{"formula": "AlSrSiH", "case": "(11-20) slab, about 8 Å thick, with chlorine in place of the outermost hydrogen", "xc": "HSE", "calculated minimum vertical band gap [eV]": 1.428}
{"formula": "Pb2CsF5(100) slab", "sg": "I4/mmm, #139", "case": "9.4 Å thick layer", "xc": "HSE", "remark": "doubtful: the cells may differ in a second way, such as a distortion that only some of them made, so their differences needn't come from the stated change", "calculated minimum vertical band gap [eV]": 5.493}